Relaxed structures from a DFT study of Sc on Si's site at the C core of the Frank partial of vacancy type in SiC (P63mc)

They can include metastable forms and reference structures, such as a clean host or a free molecule. Learned potentials proposed many of the starting structures, and made any amorphous part.

The defect in the dipole's cell (C360ScSi359, charge +2, net moment 1 μB), relaxed in r2SCAN:
720
Lattice="15.9459 -19.0004 0.0069 16.0182 19.0004 0.1043 0 0 12.3107" pbc="T T T"
C 15.904 -14.164 0.018
Si 17.697 -13.535 0.043
C 17.715 -11.622 0.049
Si 15.94 -10.964 0.032
C 15.942 -9.072 0.036
Si 12.569 -3.356 0.049
Si 3.525 0.335 0.034
C 3.57 2.265 0.042
Si 21.262 -10.853 0.072
C 21.256 -8.974 0.067
Si 19.477 -8.418 0.059
Si 24.804 -8.025 0.072
C 19.489 -6.535 0.067
Si 15.996 -5.931 0.051
Si 21.243 -5.852 0.075
C 16.045 -4.061 0.074
C 21.26 -3.989 0.089
Si 17.807 -3.433 0.09
C 17.877 -1.561 0.124
C 12.658 -1.517 0.106
Si 16.14 -0.934 0.117
Si 21.36 -0.908 0.14
Si 10.952 -0.841 0.134
C 10.925 0.931 0.141
C 16.107 0.931 0.142
Si 14.369 1.548 0.133
Si 5.368 2.976 0.084
C 8.981 3.039 0.104
C 14.279 3.407 0.118
C 19.482 3.424 0.136
Si 10.712 3.777 0.111
Si 21.239 3.989 0.137
Si 16.022 4.058 0.121
C 5.369 4.916 0.076
C 10.696 5.634 0.099
Si 7.111 5.787 0.085
C 21.268 5.849 0.103
C 16.003 5.931 0.106
Si 12.459 6.391 0.101
Si 17.765 6.573 0.105
C 7.125 7.682 0.077
C 12.472 8.266 0.089
C 17.767 8.467 0.088
Si 10.665 8.698 0.084
Si 15.992 9.082 0.087
C 10.668 10.575 0.071
Si 19.531 1.554 0.195
C 21.267 0.92 0.285
Sc 8.74 0.959 0.273
C 8.05 -3.41 1.319
Si 7.999 -5.3 1.422
C 25.256 0.464 1.359
C 16.765 -16.741 1.545
C 13.226 -14.039 1.531
C 9.728 -11.113 1.521
Si 13.286 -10.832 1.547
C 7.949 -8.41 1.492
Si 11.527 -8.178 1.528
C 11.544 -6.299 1.527
C 6.18 -5.69 1.487
Si 9.873 -3.113 1.546
C 2.643 -2.888 1.489
Si 4.471 -2.298 1.488
Si 24.229 -1.098 1.543
Si 0.751 0.336 1.516
Si 27.177 0.532 1.506
C 18.606 -14.177 1.585
Si 15.021 -13.483 1.554
Si 20.384 -13.467 1.608
C 15.042 -11.569 1.566
C 20.397 -11.554 1.608
Si 18.601 -10.974 1.592
C 18.602 -9.081 1.593
C 13.276 -8.943 1.551
C 23.929 -8.73 1.612
Si 16.834 -8.451 1.58
Si 22.123 -8.285 1.608
C 16.855 -6.564 1.59
C 22.125 -6.422 1.613
Si 13.359 -5.85 1.561
Si 18.619 -5.928 1.606
Si 23.873 -5.698 1.606
C 18.656 -4.057 1.625
C 13.419 -3.997 1.585
C 23.849 -3.88 1.602
Si 15.2 -3.423 1.611
Si 20.405 -3.396 1.634
Si 25.502 -2.968 1.601
C 29.113 -2.929 1.588
C 15.276 -1.556 1.643
Si 13.551 -0.92 1.643
C 4.432 -0.336 1.587
C 30.875 -0.301 1.594
Si 11.771 1.5 1.647
C 6.34 2.37 1.627
C 27.357 2.519 1.589
Si 2.634 2.907 1.57
Si 29.175 3.028 1.616
Si 8.055 3.404 1.644
Si 23.867 3.796 1.582
C 8.015 5.28 1.649
C 23.925 5.641 1.593
C 13.365 5.842 1.642
C 18.633 5.933 1.647
Si 25.747 5.992 1.613
Si 9.783 6.127 1.635
Si 15.122 6.539 1.643
Si 20.409 6.505 1.639
C 9.799 8.001 1.627
Si 7.984 8.399 1.618
C 15.123 8.426 1.629
C 20.415 8.388 1.621
Si 23.991 8.702 1.607
Si 13.333 8.951 1.626
Si 18.655 9.077 1.624
C 13.324 10.849 1.613
C 18.647 10.98 1.612
Si 11.516 11.309 1.608
Si 22.206 11.394 1.605
Si 16.863 11.637 1.611
C 11.503 13.222 1.598
C 16.852 13.563 1.601
Si 13.223 14.094 1.595
Si 18.649 14.178 1.6
Si 14.97 16.759 1.59
C 20.494 -1.537 1.67
C 10.001 -1.283 1.729
Si 18.736 -0.932 1.667
C 13.527 0.922 1.666
C 18.685 0.931 1.72
Si 16.949 1.564 1.684
C 11.659 3.32 1.652
C 16.884 3.44 1.663
C 22.082 3.36 1.681
Si 13.398 3.99 1.653
Si 18.632 4.057 1.67
Si 22.159 1.516 1.864
C 8.792 -0.384 2.047
Si 6.092 0.457 2.072
C 7.472 -0.8 2.179
Si 7.206 -2.646 2.81
Si 24.471 1.275 2.842
Si 8.859 -7.89 3.028
C 8.86 -5.997 2.988
Si 5.321 -4.969 3.028
C 5.362 -3.007 3.006
C 14.029 -16.689 3.051
Si 15.854 -16.087 3.08
C 15.905 -14.165 3.095
Si 17.697 -13.536 3.119
Si 12.374 -13.304 3.069
C 17.715 -11.622 3.127
C 12.383 -11.393 3.082
Si 15.94 -10.964 3.109
Si 10.637 -10.59 3.063
C 15.943 -9.072 3.113
C 21.255 -8.974 3.145
C 10.61 -8.702 3.062
Si 14.188 -8.376 3.095
Si 19.476 -8.418 3.136
C 14.213 -6.498 3.102
C 19.489 -6.534 3.145
C 24.807 -6.157 3.145
Si 15.996 -5.931 3.127
Si 10.692 -5.628 3.064
Si 26.528 -5.258 3.144
C 16.046 -4.06 3.148
C 10.754 -3.769 3.089
Si 12.587 -3.368 3.129
Si 22.997 -3.307 3.138
C 26.498 -3.331 3.138
Si 28.159 -2.329 3.121
C 23.157 -1.412 3.112
C 1.665 -0.314 3.063
C 28.053 -0.269 3.072
Si 3.461 0.324 3.111
Si 29.943 0.36 3.124
C 3.564 2.266 3.113
C 24.688 3.091 3.102
Si 26.533 3.32 3.133
C 5.358 4.936 3.147
Si 23.067 6.319 3.141
C 23.073 8.192 3.145
C 10.668 10.574 3.15
C 21.307 10.84 3.147
Si 14.18 11.558 3.149
Si 19.542 11.582 3.149
C 14.155 13.499 3.136
C 19.538 13.508 3.139
Si 15.934 14.191 3.138
C 15.906 16.122 3.131
Si 17.721 16.755 3.138
Si 21.259 -10.853 3.151
Si 24.804 -8.025 3.151
Si 21.243 -5.852 3.153
C 21.26 -3.989 3.166
Si 17.808 -3.434 3.166
C 17.877 -1.561 3.197
C 12.734 -1.538 3.194
Si 11.048 -0.908 3.222
Si 16.14 -0.935 3.188
Si 21.36 -0.908 3.216
C 11.036 0.887 3.232
C 16.109 0.929 3.215
Si 14.372 1.547 3.2
C 8.968 2.863 3.192
Si 5.359 3.018 3.159
C 14.28 3.407 3.194
C 19.482 3.423 3.213
Si 10.739 3.756 3.19
Si 21.239 3.988 3.215
Si 16.023 4.057 3.198
C 26.595 5.24 3.152
C 10.682 5.609 3.179
Si 7.104 5.796 3.175
C 21.267 5.848 3.18
C 16.003 5.931 3.184
Si 12.459 6.382 3.178
Si 17.766 6.573 3.183
C 7.122 7.687 3.163
C 12.469 8.259 3.167
C 17.767 8.466 3.167
Si 10.664 8.697 3.164
Si 21.32 8.946 3.157
Si 15.993 9.082 3.165
C 15.979 10.987 3.153
Si 9.248 1.021 3.304
Si 19.531 1.554 3.271
C 21.266 0.92 3.362
C 8.046 -3.391 4.404
C 25.255 0.464 4.436
Si 8.001 -5.288 4.507
Si 6.11 0.454 4.523
C 16.765 -16.741 4.623
C 13.226 -14.039 4.608
Si 15.021 -13.484 4.631
C 15.042 -11.569 4.643
C 9.728 -11.113 4.598
Si 13.286 -10.833 4.625
C 13.277 -8.943 4.628
C 7.949 -8.409 4.57
Si 11.528 -8.179 4.606
C 11.548 -6.301 4.605
Si 13.363 -5.855 4.64
C 6.183 -5.686 4.565
Si 9.866 -3.081 4.61
C 2.635 -2.891 4.567
Si 4.458 -2.296 4.565
Si 24.228 -1.098 4.621
Si 0.75 0.336 4.603
Si 27.177 0.532 4.583
Si 2.633 2.907 4.65
C 18.603 -14.177 4.664
Si 20.38 -13.469 4.691
C 20.394 -11.556 4.687
Si 18.6 -10.974 4.67
C 18.602 -9.081 4.671
C 23.93 -8.73 4.691
Si 16.834 -8.451 4.657
Si 22.123 -8.287 4.686
C 16.855 -6.564 4.667
C 22.125 -6.423 4.691
Si 18.619 -5.928 4.684
Si 23.873 -5.698 4.684
C 18.656 -4.057 4.702
C 13.429 -4.005 4.666
C 23.849 -3.88 4.679
Si 15.209 -3.426 4.69
Si 20.405 -3.396 4.711
Si 25.502 -2.968 4.678
C 29.113 -2.929 4.666
C 15.303 -1.561 4.728
C 20.494 -1.538 4.747
Si 13.588 -0.929 4.728
Si 18.736 -0.933 4.743
C 4.386 -0.336 4.651
C 30.875 -0.301 4.676
C 13.563 0.915 4.749
C 6.29 2.41 4.71
C 27.357 2.519 4.666
Si 29.175 3.027 4.693
Si 8.016 3.335 4.725
C 11.667 3.309 4.735
C 16.884 3.439 4.74
Si 23.867 3.796 4.659
Si 13.407 3.99 4.732
Si 18.633 4.056 4.747
C 8.02 5.231 4.711
C 23.925 5.64 4.671
C 13.365 5.839 4.72
C 18.633 5.932 4.725
Si 25.746 5.992 4.691
Si 9.775 6.112 4.714
Si 15.123 6.539 4.72
Si 20.409 6.505 4.717
C 9.797 7.99 4.704
Si 7.984 8.398 4.697
C 15.123 8.425 4.707
C 20.415 8.388 4.699
Si 23.991 8.702 4.684
Si 13.331 8.948 4.704
Si 18.655 9.077 4.703
C 13.324 10.847 4.69
C 18.647 10.98 4.692
Si 11.517 11.309 4.686
Si 22.208 11.397 4.684
Si 16.863 11.637 4.69
C 11.503 13.222 4.676
C 16.851 13.562 4.679
Si 13.223 14.093 4.673
Si 18.646 14.177 4.678
Si 14.969 16.759 4.669
C 10.018 -1.239 4.764
C 18.686 0.93 4.796
Si 11.832 1.496 4.759
Si 16.95 1.563 4.76
C 22.082 3.36 4.759
C 8.806 -0.212 4.863
Si 22.158 1.516 4.942
C 7.462 -0.694 5.17
Si 7.226 -2.55 5.875
Si 24.471 1.274 5.92
C 14.028 -16.689 6.129
Si 12.374 -13.304 6.146
Si 10.637 -10.591 6.14
C 10.611 -8.703 6.139
Si 8.861 -7.89 6.105
C 8.864 -5.997 6.063
Si 10.693 -5.621 6.135
Si 5.334 -4.949 6.102
C 5.381 -2.973 6.079
C 1.688 -0.309 6.147
C 28.052 -0.269 6.149
Si 15.853 -16.086 6.159
C 15.903 -14.165 6.173
Si 17.695 -13.536 6.198
C 17.714 -11.622 6.204
C 12.384 -11.393 6.159
Si 15.939 -10.964 6.187
Si 21.261 -10.857 6.227
C 15.943 -9.073 6.191
C 21.257 -8.977 6.223
Si 14.189 -8.377 6.173
Si 19.477 -8.419 6.214
Si 24.805 -8.024 6.228
C 14.215 -6.501 6.181
C 19.489 -6.535 6.223
C 24.807 -6.157 6.223
Si 15.998 -5.933 6.206
Si 21.243 -5.853 6.231
Si 26.528 -5.258 6.221
C 16.05 -4.063 6.228
C 21.259 -3.989 6.244
C 10.755 -3.757 6.152
Si 12.591 -3.368 6.202
Si 17.811 -3.434 6.245
Si 22.996 -3.307 6.216
C 26.497 -3.331 6.216
Si 28.159 -2.329 6.199
C 23.156 -1.412 6.19
Si 3.509 0.335 6.187
Si 29.94 0.359 6.203
C 3.559 2.267 6.195
Si 5.349 2.991 6.239
C 24.688 3.091 6.18
Si 26.533 3.32 6.21
C 5.357 4.925 6.229
C 26.595 5.24 6.23
Si 7.106 5.774 6.243
Si 23.067 6.32 6.219
C 7.125 7.672 6.233
C 23.073 8.193 6.222
C 12.468 8.256 6.245
C 17.767 8.466 6.245
Si 10.662 8.693 6.24
Si 21.32 8.947 6.234
Si 15.992 9.082 6.244
C 10.668 10.572 6.226
C 21.309 10.841 6.225
C 15.979 10.987 6.231
Si 14.18 11.558 6.227
Si 19.546 11.588 6.227
C 14.155 13.5 6.214
C 19.547 13.518 6.216
Si 15.935 14.193 6.216
C 15.908 16.124 6.21
Si 17.726 16.761 6.218
C 17.886 -1.562 6.278
C 12.741 -1.538 6.263
Si 11.051 -0.908 6.273
Si 16.153 -0.937 6.271
Si 21.358 -0.908 6.295
C 11.044 0.888 6.304
C 16.12 0.928 6.298
Si 14.389 1.547 6.288
Si 19.53 1.553 6.35
C 8.959 2.847 6.27
C 14.284 3.405 6.274
C 19.481 3.423 6.291
Si 10.732 3.75 6.27
Si 21.239 3.988 6.292
Si 16.027 4.057 6.277
C 10.68 5.602 6.256
C 21.267 5.848 6.258
C 16.004 5.93 6.262
Si 12.457 6.38 6.257
Si 17.766 6.573 6.261
C 21.265 0.919 6.44
Si 9.247 1.013 6.356
C 8.059 -3.393 7.464
C 25.256 0.464 7.514
C 7.95 -8.408 7.646
C 6.187 -5.681 7.641
Si 8.005 -5.288 7.576
C 2.646 -2.883 7.645
Si 4.475 -2.283 7.638
C 16.763 -16.741 7.702
C 18.602 -14.176 7.741
C 13.226 -14.039 7.687
Si 15.021 -13.484 7.71
C 15.042 -11.569 7.721
C 9.728 -11.113 7.676
Si 18.6 -10.973 7.747
Si 13.286 -10.832 7.703
C 18.601 -9.081 7.749
C 13.277 -8.943 7.706
Si 16.834 -8.451 7.736
Si 11.528 -8.178 7.681
C 16.855 -6.564 7.746
C 11.547 -6.299 7.678
Si 13.364 -5.855 7.717
C 13.429 -4.004 7.743
Si 9.878 -3.09 7.681
C 29.113 -2.929 7.744
Si 24.228 -1.098 7.699
C 4.433 -0.324 7.733
Si 0.749 0.336 7.674
Si 27.177 0.532 7.662
C 27.357 2.519 7.744
Si 2.631 2.908 7.727
Si 23.867 3.796 7.737
C 23.925 5.64 7.749
Si 14.969 16.76 7.746
Si 20.378 -13.465 7.764
C 20.393 -11.553 7.763
C 23.93 -8.73 7.765
Si 22.123 -8.287 7.764
C 22.125 -6.423 7.768
Si 18.619 -5.928 7.763
Si 23.872 -5.698 7.762
C 18.656 -4.057 7.782
C 23.849 -3.88 7.757
Si 15.21 -3.427 7.768
Si 20.405 -3.396 7.79
Si 25.502 -2.967 7.756
C 15.304 -1.561 7.806
C 20.494 -1.538 7.828
C 10.044 -1.249 7.819
Si 13.589 -0.93 7.803
Si 18.737 -0.933 7.826
C 30.874 -0.301 7.751
C 13.563 0.914 7.827
Si 11.832 1.496 7.838
Si 16.951 1.563 7.844
C 6.297 2.395 7.785
Si 29.175 3.027 7.771
Si 8.017 3.335 7.802
C 11.666 3.308 7.811
C 16.885 3.439 7.819
C 22.082 3.36 7.837
Si 13.407 3.99 7.811
Si 18.633 4.056 7.826
C 8.019 5.23 7.785
C 13.364 5.839 7.797
C 18.633 5.932 7.803
Si 25.746 5.992 7.768
Si 9.774 6.111 7.791
Si 15.123 6.539 7.798
Si 20.409 6.505 7.794
C 9.797 7.99 7.78
Si 7.983 8.398 7.768
C 15.123 8.425 7.784
C 20.415 8.389 7.776
Si 23.991 8.703 7.761
Si 13.331 8.948 7.781
Si 18.656 9.079 7.78
C 13.324 10.847 7.767
C 18.649 10.983 7.768
Si 11.517 11.309 7.763
Si 22.21 11.399 7.76
Si 16.865 11.639 7.767
C 11.503 13.222 7.754
C 16.855 13.565 7.756
Si 13.223 14.094 7.75
Si 18.652 14.183 7.754
C 8.845 -0.249 7.862
C 18.687 0.93 7.878
Si 22.158 1.516 8.02
C 7.523 -0.721 8.148
Si 6.115 0.484 8.133
Si 7.247 -2.599 8.94
Si 24.471 1.275 8.997
C 8.863 -5.998 9.14
C 14.029 -16.689 9.208
Si 15.854 -16.086 9.238
Si 12.374 -13.304 9.224
C 12.384 -11.393 9.237
Si 10.637 -10.59 9.218
C 10.611 -8.702 9.216
Si 8.861 -7.891 9.182
Si 10.693 -5.63 9.21
Si 5.337 -4.953 9.18
C 10.758 -3.767 9.225
C 5.392 -2.97 9.155
C 1.672 -0.312 9.219
C 28.053 -0.268 9.228
C 15.904 -14.165 9.252
Si 17.697 -13.536 9.277
C 17.716 -11.622 9.283
Si 15.94 -10.964 9.265
Si 21.259 -10.853 9.304
C 15.943 -9.072 9.269
C 21.255 -8.974 9.301
Si 14.188 -8.376 9.252
Si 19.476 -8.417 9.292
Si 24.804 -8.025 9.305
C 14.213 -6.499 9.261
C 19.488 -6.534 9.301
C 24.807 -6.157 9.3
Si 15.996 -5.931 9.285
Si 21.243 -5.852 9.308
Si 26.528 -5.258 9.299
C 16.046 -4.061 9.309
C 21.259 -3.989 9.322
Si 12.592 -3.371 9.28
Si 17.808 -3.434 9.325
Si 22.996 -3.307 9.294
C 26.498 -3.331 9.293
Si 28.159 -2.329 9.277
C 12.743 -1.542 9.339
C 23.157 -1.412 9.268
Si 11.063 -0.912 9.337
Si 3.471 0.328 9.262
Si 29.943 0.36 9.281
C 3.562 2.269 9.274
C 8.961 2.852 9.342
Si 5.353 3.025 9.315
C 24.687 3.091 9.257
Si 26.533 3.32 9.288
Si 10.738 3.754 9.349
C 5.356 4.94 9.303
C 26.595 5.24 9.307
C 10.68 5.607 9.332
Si 7.103 5.796 9.31
C 21.268 5.848 9.336
C 16.003 5.931 9.339
Si 23.067 6.32 9.296
Si 12.458 6.381 9.335
Si 17.766 6.573 9.338
C 7.122 7.687 9.302
C 23.073 8.193 9.299
C 12.468 8.258 9.322
C 17.768 8.467 9.321
Si 10.663 8.696 9.316
Si 21.32 8.947 9.311
Si 15.993 9.083 9.321
C 10.668 10.574 9.303
C 21.309 10.842 9.301
C 15.98 10.988 9.307
Si 14.18 11.559 9.303
Si 19.547 11.589 9.304
C 14.156 13.5 9.291
C 19.549 13.52 9.293
Si 15.936 14.193 9.293
C 15.909 16.123 9.286
Si 17.726 16.758 9.294
C 17.879 -1.561 9.36
Si 16.142 -0.936 9.355
Si 21.36 -0.908 9.373
C 11.037 0.88 9.379
C 16.112 0.929 9.379
Si 9.251 1.014 9.416
Si 14.376 1.547 9.373
Si 19.531 1.554 9.429
C 14.281 3.407 9.352
C 19.482 3.423 9.37
Si 21.239 3.988 9.37
Si 16.024 4.058 9.355
C 21.267 0.92 9.519
C 8.052 -3.402 10.548
Si 6.133 0.45 10.61
C 25.256 0.464 10.592
C 7.949 -8.41 10.723
C 6.183 -5.686 10.719
Si 8 -5.295 10.656
C 2.645 -2.887 10.721
Si 4.471 -2.289 10.717
C 8.765 -0.447 10.719
Si 27.177 0.532 10.739
C 16.766 -16.741 10.781
C 18.606 -14.177 10.821
C 13.226 -14.039 10.764
Si 15.021 -13.483 10.787
Si 20.385 -13.469 10.85
C 15.042 -11.569 10.799
C 20.397 -11.555 10.844
C 9.729 -11.112 10.753
Si 18.602 -10.974 10.826
Si 13.286 -10.832 10.78
C 18.602 -9.081 10.827
C 13.276 -8.943 10.784
C 23.928 -8.729 10.844
Si 16.834 -8.451 10.813
Si 22.123 -8.285 10.841
Si 11.528 -8.178 10.76
C 16.855 -6.564 10.824
C 22.124 -6.422 10.846
C 11.544 -6.299 10.759
Si 13.36 -5.851 10.798
Si 18.619 -5.928 10.84
Si 23.872 -5.698 10.839
C 13.42 -3.999 10.827
C 23.849 -3.88 10.835
Si 15.201 -3.423 10.849
Si 9.876 -3.13 10.76
Si 25.502 -2.968 10.834
C 29.114 -2.929 10.821
C 9.993 -1.28 10.845
Si 24.229 -1.098 10.776
C 4.412 -0.329 10.802
C 30.878 -0.3 10.831
Si 0.756 0.337 10.759
C 27.356 2.519 10.822
Si 2.635 2.907 10.809
Si 29.175 3.028 10.849
Si 23.867 3.796 10.815
C 8.013 5.275 10.841
C 23.925 5.641 10.826
Si 25.747 5.992 10.846
Si 7.983 8.399 10.846
Si 23.991 8.702 10.839
C 13.324 10.849 10.844
C 18.648 10.983 10.845
Si 11.516 11.309 10.84
Si 22.208 11.396 10.838
Si 16.864 11.638 10.844
C 11.503 13.223 10.831
C 16.854 13.564 10.833
Si 13.224 14.094 10.827
Si 18.651 14.181 10.832
Si 14.971 16.76 10.824
C 18.656 -4.057 10.86
Si 20.405 -3.396 10.867
C 15.281 -1.557 10.891
C 20.493 -1.537 10.905
Si 13.559 -0.92 10.892
Si 18.736 -0.933 10.903
C 13.534 0.921 10.906
Si 11.781 1.5 10.949
Si 16.949 1.564 10.921
C 6.317 2.401 10.866
C 11.661 3.318 10.889
Si 8.045 3.39 10.886
C 16.884 3.44 10.897
C 22.082 3.36 10.914
Si 13.399 3.99 10.889
Si 18.633 4.057 10.903
C 13.365 5.842 10.875
C 18.633 5.933 10.88
Si 9.779 6.125 10.869
Si 15.122 6.539 10.875
Si 20.409 6.505 10.872
C 9.798 8 10.855
C 15.123 8.426 10.861
C 20.415 8.389 10.853
Si 13.332 8.951 10.859
Si 18.656 9.079 10.857
C 18.685 0.931 10.955
Si 22.159 1.516 11.098
C 7.52 -0.726 11.281
Si 7.239 -2.59 12.037
Si 24.471 1.275 12.075
C 8.86 -6.004 12.217
C 5.386 -2.977 12.235
C 14.029 -16.689 12.285
Si 15.853 -16.086 12.314
Si 12.374 -13.304 12.302
C 12.383 -11.393 12.315
Si 10.637 -10.591 12.295
C 10.611 -8.703 12.294
Si 14.187 -8.376 12.329
Si 8.859 -7.894 12.259
C 14.212 -6.499 12.337
Si 10.688 -5.63 12.294
Si 5.334 -4.956 12.259
C 10.744 -3.767 12.315
C 23.157 -1.412 12.345
C 1.699 -0.309 12.301
C 28.052 -0.268 12.304
C 24.688 3.091 12.335
C 24.807 -6.157 12.378
Si 26.528 -5.258 12.376
Si 22.997 -3.307 12.372
C 26.498 -3.331 12.371
Si 28.159 -2.329 12.354
Si 29.941 0.359 12.358
Si 26.533 3.32 12.366
C 26.595 5.24 12.385
Si 23.067 6.32 12.374
C 23.073 8.193 12.377
Si 21.32 8.946 12.389
C 21.308 10.839 12.379
C 15.98 10.987 12.385
Si 14.18 11.559 12.381
Si 19.546 11.587 12.382
C 14.156 13.501 12.369
C 19.546 13.517 12.372
Si 15.936 14.193 12.371
C 15.911 16.125 12.364
Si 17.73 16.761 12.372
